Simulation summary

CsRhSn2S6 (P-31m) | PBE | formation energy: -0.7 eV/atom
YTlI4 (P-1, #2) | r²SCAN | formation energy: -1.3 eV/atom
PbCsCl3 (Pnma, #62) | r²SCAN+rVV10 | formation energy: -1.8 eV/atom
Pt2Co2V (I4/mmm, #139) | r²SCAN | formation energy: -0.3 eV/atom
InTeF7 (P-1, #2) | r²SCAN+rVV10 | formation energy: -2.5 eV/atom
TaCo2Ni (Ama2) | r²SCAN | formation energy: -0.2 eV/atom
CoMnSi4 (P4/mmm, #123) | r²SCAN | formation energy: -0.2 eV/atom
ZrIn4 (Cmcm) | r²SCAN | formation energy: -0.2 eV/atom
CuBaO2 (Cmcm, #63) | r²SCAN | formation energy: -1.8 eV/atom
FeH(OH)F2·H2O (C2/m, #12) | r²SCAN+rVV10 | formation energy: -1.5 eV/atom
RuNi2Se6 (P21/c, #14) | r²SCAN | formation energy: -0.4 eV/atom
Eu2CH2 (P-3m1, #164) | r²SCAN | formation energy: -0.1 eV/atom
CdTl2F4 (I4/mmm, #139) | r²SCAN+rVV10 | formation energy: -2.1 eV/atom
Ti3P (I-4, #82) | r²SCAN | formation energy: -0.9 eV/atom
LiCuS (P-42m) | r²SCAN | formation energy: -0.8 eV/atom
AuHo (Cmcm, #63) | PBE | formation energy: -0.9 eV/atom
CoCl2 (Pa-3, #205) | PBE | formation energy: -0.4 eV/atom; vs expt.: CoCl2 (CdI2 type): formation enthalpy = -78 kcal/mol
In2CdPbTe4 (P4/mmm, #123) | r²SCAN+rVV10 | formation energy: -0.4 eV/atom
Bi2HgNa4 (R-3m, #166) | PBE | formation energy: -0.3 eV/atom
inverse spinel Mn2NiO4 (Imma, #74) | r²SCAN+U | formation energy: -1.7 eV/atom
CoNi3Be4 (P4/mmm) | PBE | formation energy: -0.5 eV/atom
Ga3Mg2Lu3Ca (Amm2, #38) | r²SCAN | formation energy: -0.4 eV/atom
CoFeO4H2 (P21/c, #14) | r²SCAN+U | formation energy: -1.3 eV/atom
KSnAs (R3m) | HSEsol | formation energy: -0.4 eV/atom
VCrLiTe3 (P-31m, #162) | r²SCAN+rVV10 | formation energy: -0.7 eV/atom
Mo3V2Li5O10 (P1, #1) | r²SCAN+U+rVV10 | formation energy: -2.2 eV/atom
Cs2Co2O5 (R-3) | r²SCAN | formation energy: -1.3 eV/atom
Fe4B6O13 (I-42m) | r²SCAN+U | formation energy: -2.3 eV/atom
NbRuAs (Pnma) | PBE | formation energy: -0.5 eV/atom
NaTcO5P (Pna21, #33) | r²SCAN | formation energy: -2.1 eV/atom
V3OsBe3 (P6mm) | r²SCAN | formation energy: -0.3 eV/atom
Ge5Sb2Te5 (Cm, #8) | optB86b-vdW | formation energy: -0.1 eV/atom